Calculated properties

r²SCAN+rVV10 predicts that the (001) surface of MgRh2Si (space group Cmcm) (14.0 Å film) has a work function Φ of 4.0 eV.
r²SCAN+rVV10 predicts that the (100) surface of Fe5Pd7 (space group C2/m) (6.6 Å film) has a work function Φ of 4.5 eV.
HSE06 predicts that the (101) face of Mg5Au3 (space group I4/mcm) (11.9 Å thin film) has a work function Φ of 3.8 eV.
r2SCAN predicts that a (10-11)-oriented film of Fe4Ni (t_film ≈ 8 Å, surface ∥ parent {733}_cubic, outermost Fe → Ru) has a work function Φ of 4.5 eV.
PBEsol gives the (10-10) face of Sc2Pt3Sn (space group P-3m1) (4.0 Å thin film) a work function Φ of 3.8 eV.
r²SCAN+rVV10 gives the (001) face of ScNiAl2 (space group Cmcm) (6.6 Å thin film) a work function Φ of 4.1 eV.
r2SCAN predicts that the (110) surface of FePtCu2 (space group P4mm) (5.7 Å film) has a work function Φ of 4.9 eV.
LDA gives the (100) surface of PtPd5 (space group C2/m) (6.7 Å film) a work function Φ of 5.6 eV.